Calculated properties

Compound	Symmetry	Theory	Bulk modulus [GPa]
C1 Ca1 Ga1 Sc2	P4/mmm, No. 123	r²SCAN	81
Al1 C1 Cr3	Pm-3m, No. 221	r²SCAN	160